DFT results

According to DFT-r2SCAN, near-interfacial V_O defect containing 2 added H atoms, a-Al$_{2}$O$_{3}$ on a-InGaZnO$_{4}$ (at a depth of 5.1 Å in amorphous Al$_{2}$O$_{3}$ from interface 1) (remark: one site in one model; a nearby site is lower; a lower state of another sort isn't counted; a lower structure may be missing; not checked against measurements) has a binding energy of 2 H relative to free atoms (positive = bound), in charge state +2 before and after of 5.76 eV and a total energy gain from adding 2 free H atoms, with the Fermi level at the bottom of the conduction band of amorphous InGaZnO$_{4}$ of 5.76 eV. At the DFT-r2SCAN level, a Ga vacancy with added 2 H near the interface of amorphous SiO2 on amorphous InGaZnO4 (2.6 Å into the amorphous InGaZnO4 from interface 1) (remark: one site in one model; the defect moves or rebonds away from this site; includes a wider rearrangement of the stack; not checked against measurements) shows a binding energy of 2 H relative to free atoms (positive = bound), in charge state +2 before and after of 8.80 eV and a binding energy against dissociation into 2 free H atoms (positive = bound), at E$_{F}$ = E$_{V}$ of amorphous InGaZnO$_{4}$ of 9.68 eV. At the DFT-HSE06 level, an O vacancy with added 2 H near the interface of amorphous HfO2 on amorphous InGa3Zn2O8 (1.0 Å into the amorphous HfO2 from interface 1) (remark: one site in one model; not checked against measurements) shows a binding energy of 2 H relative to free atoms (positive = bound), in charge state 0 before and after of 6.24 eV.